Calculated properties

- tungsten mononitride (WN) (No. 221), argon trapped by the tungsten vacancy, Ar coordinated by 3 W and 7 N, host N displaced from the lattice sites: DFT (r2SCAN) shortest Ar-W distance 2.41 Å, shortest Ar-N distance 2.63 Å, distance of Ar from the nearest ideal N site (a vacated one) 0.48 Å, distance of Ar from the nearest vacated W site 1.6 Å
- alpha-quartz GeO2 (P3121), Hf on Ge's site next to N on O's site, in its lowest form at each charge: DFT (r2SCAN) (remark: the pair may not be bound; not checked against measurements) lowest principal value of the elastic dipole (positive if it expands the crystal) (charge -1, Fermi level at the valence band top) 1.6 eV, middle principal value of the elastic dipole (positive if it expands the crystal) (charge -1, Fermi level at the valence band top) 3.9 eV, highest principal value of the elastic dipole (positive if it expands the crystal) (charge -1, Fermi level at the valence band top) 7.9 eV
- Ru(0001), with a quarter layer of O in hcp hollows (2×2), band of the symmetric Ru-O stretch of O bonded to Hf and two Ru (one mode per cell) at the reacting site after the step HfCl4 → HfCl3* + Cl*, 1.0 nm² cell: rev-vdW-DF2 (remark: not checked against measurements; the product may have lower forms) infrared intensity (per cell, field normal to the surface) 15 km/mol
- reaction [Ce(H2PO4)2(H2O)6]⁺ ⇌ [Ce(HPO4)(H2PO4)(H2O)4] + 2 H2O + H⁺ in aqueous solution, ligand, in any protonation state: phosphate: PBE0-D3(BJ)/SMD//B3LYP-D4 with 12 explicit outer waters (remark: the same calculation in ωB97M-V/SMD missed its lab check; the method's mean absolute error on like measurements is 2.2 log units) pKa at 25 °C 7.1
- Ga-Zn-O in the amorphous phase (Ga:Zn at. ratio 1:5), O atom (bonded to 4 Zn; 2.91 Å from the defect) at interstitial H (charge +1; as a hydroxyl; nearest metals Zn at 2.5 Å, Zn at 2.6 Å, Zn at 2.6 Å, Zn at 2.7 Å and Zn at 2.7 Å): LAK on r2SCAN geometries (remark: such values missed their lab check; a learned potential made the glass; includes a lasting rearrangement of the glass) quadrupole coupling C_Q of ¹⁷O -2.40 MHz
- Si→Sb substitution at the coincident-site-lattice interface of C54 TiSi2(001) and body-centered cubic Ta(110), substituting for Si 0.9 Å from the interface plane, one solute atom per 1.18 nm², matched at 6:15 surface cells, rotated by 10.7°, Ta strained by 1.6% and 0.2%, with a the shortest axis and c the longest: DFT (r2SCAN) (remark: not checked against measurements; an idealized interface, with no sites tried inside the Ta) segregation energy from a substitutional site in bulk TiSi2 (negative if bound) -0.52 eV
- the aqueous cleavage of the Si-O bond of Si(OSiH3)2(OH)-OH (a cluster model of SiO2) by HF with HCl, 3 further explicit waters, etchant at 1 mol/L, its parts already together, associative path: LC-ωPBE-D3(BJ)/SMD//B3LYP-D4 (remark: this method missed its lab check) Gibbs energy of the reactant complex relative to the separated reactants (25 °C) 21.9 kJ/mol, Gibbs energy of the first transition state relative to the separated reactants (Si-F forms and 3 H transfers, 25 °C) 63.1 kJ/mol, Gibbs energy of the intermediate relative to the separated reactants (adduct, 25 °C) 26.3 kJ/mol, Gibbs energy of the second transition state relative to the separated reactants (Si-O breaks, 25 °C) 38.7 kJ/mol, Gibbs energy of the product complex relative to the separated reactants (25 °C) 0.2 kJ/mol
- non-crystalline In–Ga–Zn oxide with [In]:[Ga]:[Zn] = 2:1:2, Zn atom (bonded to 4 O; 3.53 Å from the defect) at an O vacancy holding one H (charge -1; as H on metal; the missing O was bonded to 2 In and 2 Zn; nearest metals In at 2.0 Å, Zn at 2.0 Å, In at 2.1 Å, Zn at 2.3 Å and Ga at 3.4 Å): HSE06 on r2SCAN geometries (remark: such values missed their lab check; a learned potential made the glass; it may ionize in a larger cell; metals trap two of the electrons, and in HSE06 such forms are almost never as stable as charge +1) quadrupole coupling C_Q of ⁶⁷Zn -9.6 MHz
- cubic gallium phosphide, oxygen-silicon pair (OP–SiGa), charge -1, spin 1/2, about C1 symmetry, nucleus: P with 4 Ga at 2.35 to 2.57 Å, 2.57 Å from the atom with the most spin: hybrid DFT (HSE06) (remark: this charge is never the stable one; the isotropic part lacks core polarization) principal ³¹P hyperfine value (smallest in size) 243 MHz, principal ³¹P hyperfine value (middle in size) 251 MHz, principal ³¹P hyperfine value (largest in size) 267 MHz
- SiHCl3(ads) → SiHCl2(ads) + Cl(ads) on TaSi2(10-12) (Si termination, F precoverage 15.7 nm⁻²), simulation cell of 1.53 nm² in the surface plane: optB88-vdW//rev-vdW-DF2 (remark: the same calculation in rev-vdW-DF2 missed its lab check on clean surfaces' barriers; the layer has a lower arrangement that the search missed; the surface itself rearranges; counts from the reactant's rearranged layer; the top may be too high, as its layer is in a higher form than the reactant's; the search may have missed a lower arrangement of the layer; may include a further rebuilding of the surface; further bonds break past the saddle) energy of the transition state relative to the gas-phase reactant 2.06 eV
- aqueous cleavage of the Si-Sb bond of SiF3-SbH2 (a cluster model of antimony-doped silicon) by F⁻, associative pathway, 3 additional explicit waters, etchant concentration 1 mol/L: DLPNO-CCSD(T)/CBS//B3LYP-D4 plus ωB97M-V/SMD solvation (remark: this method missed its lab check) Gibbs energy of the reactant complex relative to the separated reactants (25 °C) 37.6 kJ/mol, Gibbs energy of the first intermediate relative to the separated reactants (adduct, 25 °C) -15.2 kJ/mol, Gibbs energy of the second transition state relative to the separated reactants (Si-O forms, 25 °C) 7.8 kJ/mol, Gibbs energy of the second intermediate relative to the separated reactants (adduct, 25 °C) 1.0 kJ/mol, Gibbs energy of the third transition state relative to the separated reactants (Si-Sb breaks, 25 °C) 14.6 kJ/mol, Gibbs energy of the third intermediate relative to the separated reactants (with the bond broken and a new group on the center, 25 °C) -6.0 kJ/mol
- non-crystalline In–Ga–Zn oxide with [In]:[Ga]:[Zn] = 4:2:3, In atom (bonded to 4 O; to 5 O without the defect; 2.03 Å from the defect) at an O vacancy with one H 3.7 Å away (charge -1; as H on metal; the missing O was bonded to 1 In, 1 Ga and 2 Zn; the metals nearest to the vacant site are Zn at 1.6 Å, In at 2.0 Å, In at 2.2 Å, Zn at 2.3 Å and Ga at 3.0 Å): DFT (r2SCAN) (remark: not checked against measurements; a learned potential made the glass; it may ionize in a larger cell; metals trap two of the electrons, and in HSE06 such forms are almost never as stable as charge +1; without the cell's charged background, about 0.2 eV higher per unit of positive charge; with the core hole its sign may differ) initial-state In 1s binding-energy shift (relative to its element's mean in the defect-free film) 0.27 eV, initial-state In 1s binding-energy shift (relative to the same atom without the defect) 0.37 eV
- a 3-atom Au cluster on Si(111), with one CH3 on each top Si atom, lowest form found, unreacted with the surface: rev-vdW-DF2 (remark: the same calculation in r2SCAN+rVV10 missed its lab check; may include a change of the surface itself; rests on an intact structure that is metastable against reacting with the surface) energy per atom relative to the bulk metal 1.82 eV, binding energy per atom against free atoms (positive if bound) 1.55 eV
- *HCN → *CH + *N on the Al/Ru-terminated RuAl(110) facet: rev-vdW-DF2 (remark: not checked against measurements) reaction energy (each species adsorbed separately) -0.37 eV
- 5-atom niobium nucleus on the clean α-Al2O3(0001) surface, without surface reaction: rev-vdW-DF2 (remark: the same calculation in r2SCAN+rVV10 missed its lab check; the flat form isn't level) energy of the heaped or upright form less the flat-lying form -0.02 eV
- zirconium silicate (ZrSiO4) (No. 141), aluminum-yttrium pair (AlSi–YZr), -1 charge state, S = 1/2, symmetry close to Cs: DD-PBE0 on HSE06 geometries net spin on all the Al atoms 0.00 electrons, net spin on all the O atoms 1.02 electrons, net spin on all the Si atoms 0.00 electrons, net spin on all the Y atoms 0.00 electrons, net spin on all the Zr atoms -0.01 electrons
- nonpolar orthorhombic Pbcn polymorph of HfO2 at cation fractions of 6.25% Al and 3.12% Mo, zero stress, one Hf29Al2MoO64 special quasirandom structure (SQS): r2SCAN+rVV10 volume per cation site 35.62 Å³
- molybdenum disulfide (MoS2), knocked-on sulfur atom, 2H phase, Mo coordination 3, 150 atoms, 0 K, r2SCAN+rVV10 a and c, recoil ~3° from the direction of one bond, toward the neighbour, 3° from the nearest bond, polar angle 47° from c, impact parameter 0.1 Å relative to the Mo atom 2.4 Å ahead, one trajectory, recoil energy 24.8 eV: PBEsol on r2SCAN geometries (remark: not checked against measurements) energy stored in the relaxed damage 5.59 eV
- In-Ga-O in the amorphous phase (In:Ga at. ratio 1:1), O atom (bonded to 2 In and 2 Ga; 3.08 Å from the defect) at interstitial H (charge -1; as a hydroxyl; nearest metals Ga at 2.3 Å, Ga at 2.6 Å, In at 2.6 Å, In at 2.9 Å and Ga at 3.1 Å): HSE06 on r2SCAN geometries (remark: such values missed their lab check; a learned potential made the glass; metals trap two of the electrons, and in HSE06 such forms are almost never as stable as charge +1; includes a lasting rearrangement of the glass) quadrupole coupling C_Q of ¹⁷O -3.98 MHz
- amorphous In-Ga-Zn oxide (In:Ga:Zn = 3:2:1), O atom (bonded to 2 In and 1 Ga; 1.95 Å from the defect) at interstitial H (charge -1; as a hydroxyl; nearest metals Ga at 2.4 Å, In at 2.8 Å, In at 3.0 Å, In at 3.2 Å and Ga at 3.2 Å): DFT (r2SCAN) (remark: such values missed their lab check; a learned potential made the glass; it may ionize in a larger cell; metals trap two of the electrons, and in HSE06 such forms are almost never as stable as charge +1; includes a lasting rearrangement of the glass) quadrupole coupling C_Q of ¹⁷O 3.77 MHz, field-gradient asymmetry η 0.48
- β-Si3N4(0001) terminated with 6.0 NH2 and 6.0 NH groups per nm², reaction Si-N-H* + AlCl3 → Si-N-AlCl2* + HCl (next cycle's ligand exchange; following N-H* + SiCl4 → N-SiCl3* + HCl and then N-SiCl3* + NH3 → N-SiCl2(NH2)* + HCl and then N-SiCl2(NH2)* + NH3 → N-SiCl(NH2)2* + HCl and then N-SiCl(NH2)2* + NH3 → N-Si(NH2)3* + HCl; the grafted Si is bonded to one NH of the surface), periodic cell with a 1.50 nm² cross section: HSE06-D3(BJ)//r2SCAN+rVV10 theoretical gap of the thin slab with its surface states (before the step) 4.11 eV, highest occupied level of the slab (before the step, relative to vacuum) -4.95 eV, lowest unoccupied level of the slab (before the step, relative to vacuum) -0.84 eV, theoretical gap of the thin slab with its surface states (at the transition state) 4.86 eV, theoretical gap of the thin slab with its surface states (after the step, with any gaseous product gone) 4.68 eV, highest occupied level of the slab (after the step, with any gaseous product gone, relative to vacuum) -5.97 eV
- monoclinic ZrO2 (P21/c), C on O's site next to Cl on O's site, charge 0, spin 1/2, on the O site with 4 Zr at a mean 2.21 Å and the O site with 3 Zr at a mean 2.09 Å, about C1 symmetry, nucleus: Zr with 5 O at 2.06 to 2.26 Å, 1 C at 2.31 Å and 1 Cl at 2.43 Å, 2.31 Å from the atom with the most spin: hybrid DFT (HSE06) (remark: this charge is never the stable one; the isotropic part lacks core polarization) axial ⁹¹Zr hyperfine coupling b (A∥ = a + 2b) -4.37 MHz
- OH-functionalized amorphous SiO2 (4.1 groups/nm²), reaction O-H* + O-InCl2* → (O)2InCl* + HCl (later ligand exchange; following O-H* + InCl3 → O-InCl2* + HCl; the grafted In is bonded to one O and one OH of the surface), periodic cell with a 1.45 nm² cross section: transition-state theory on rev-vdW-DF2//r2SCAN+rVV10 (remark: r2SCAN+rVV10 missed its lab check on barriers; may be largely strain; one patch of a glass that a learned potential made; the products lie above the transition state; the saddle may be that of another motion) log10 of the rate constant of crossing the barrier in s⁻¹ (100 °C) -4.4, log10 of the rate constant of crossing the barrier in s⁻¹ (200 °C) -0.6, log10 of the rate constant of crossing the barrier in s⁻¹ (300 °C) 1.9, log10 of the rate constant of crossing the barrier in s⁻¹ (400 °C) 3.7
- cubic scandium oxide, vacancy-hydrogen pair (V_Sc–H_i), charge -2, C1 symmetry, local vibrational mode: the 2nd highest of 3, a bend or wag of H across its bond to O: HSE06 at r2SCAN's lattice harmonic wavenumber 949 cm-1
- homogeneous gas-phase protolytic reaction between AlCl2F and HF producing AlClF2 and HCl: PW6B95-D3(BJ)//ωB97X-D3(BJ) (remark: the same calculation in ωB97M-V missed its lab check on activation energies; the saddle lies below the separated products) activation enthalpy at 298 K (from separated reactants, singlet path) -44.9 kJ/mol
- Σ3 (111)/[1-10] symmetric tilt boundary in face-centred cubic Ag, uniaxial strain normal to the GB at 0 K (transverse lattice clamped), 12-site bicrystal supercell, 2.9 Å minimum lateral extent, 14 Å between boundaries: RPBE (remark: not checked against measurements; too small to tell from the scatter between runs) change in the ideal tensile strength from the perfect crystal's (that being pulled the same way in its smallest cell) 0.5 %
- In-Ga-O in the amorphous phase (In:Ga at. ratio 1:5), O atom (bonded to 1 In and 2 Ga; 3.69 Å from the defect) at interstitial H (charge -1; as a hydroxyl; nearest metals Ga at 2.5 Å, Ga at 2.5 Å, Ga at 2.6 Å, Ga at 2.6 Å and Ga at 2.9 Å): HSE06 on r2SCAN geometries (remark: such values missed their lab check; a learned potential made the glass; metals trap two of the electrons, and in HSE06 such forms are almost never as stable as charge +1; includes a lasting rearrangement of the glass) quadrupole coupling C_Q of ¹⁷O 5.52 MHz
- the gas-phase protolysis Sc(Me-amd)Cp2 + HCl → Sc(Me-amd)CpCl + CpH, Me-amd: N,N'-dimethylacetamidinate: transition-state theory with Eckart tunneling on r2SCAN-D4//ωB97X-D3(BJ) (remark: the same calculation in ωB97M-V missed its lab check on rates; a lower saddle may exist) log10 of the rate constant in cm³ molecule⁻¹ s⁻¹ (100 °C, high-pressure limit) -16.1, log10 of the rate constant in cm³ molecule⁻¹ s⁻¹ (200 °C, high-pressure limit) -15.6, log10 of the rate constant in cm³ molecule⁻¹ s⁻¹ (300 °C, high-pressure limit) -15.3, log10 of the rate constant in cm³ molecule⁻¹ s⁻¹ (400 °C, high-pressure limit) -15.0
- non-crystalline In–Ga–Zn oxide with [In]:[Ga]:[Zn] = 10:1:1, In atom (bonded to 5 O; 3.95 Å from the defect) (the lower in coupling of 2 such) at an O vacancy (charge +2; the missing O was bonded to 4 In; nearest metals In at 2.1 Å, In at 2.4 Å, In at 2.4 Å, In at 2.7 Å and In at 3.6 Å): HSE06 on r2SCAN geometries (remark: such values missed their lab check, which had only other elements; a learned potential made the glass) quadrupole coupling C_Q of ¹¹⁵In -240 MHz
- bare (10-10) face of AlN, surface Al atom (bonded to 3 N, and to C of the adsorbate; level with the adsorbate-free surface's top heavy atom) beside intact adsorbed GaEt3, surface coverage 1.08 nm⁻²: r2SCAN ΔSCF on r2SCAN+rVV10 geometries (remark: its lab check passed, but had no case like this; at best metastable, as a reacted form is lower) core-level Al 2p3/2 binding-energy shift (relative to the substrate's own line) 0.59 eV, initial-state part of the Al 2p3/2 shift (relative to the substrate's own line) 0.56 eV, final-state (screening) part of the Al 2p3/2 shift (relative to the substrate's own line) 0.03 eV
- Zn substituting for Hf near the a-HfO2/a-InGa3Zn2O8 interface, 1.3 Å deep in the a-HfO2 layer measured from interface 2, bonded to 6 O: hybrid DFT (HSE06) (remark: one site in one model) net spin moment (charge state -2) 0.00 μB, length of the Zn atom's shortest bond, to O (charge state -2) 2.043 Å, intrinsic atomic orbital (IAO) charge of the Zn atom (charge state -2) 1.53 e
- Pd2Al3 (No. 164), freestanding 0.82-nm-diameter nanowire oriented along the [0001] direction, 17 atoms/cell, cell formula Al10Pd7: PBEsol on rescaled r2SCAN geometries density of states at the Fermi level 0.447 states/(eV atom)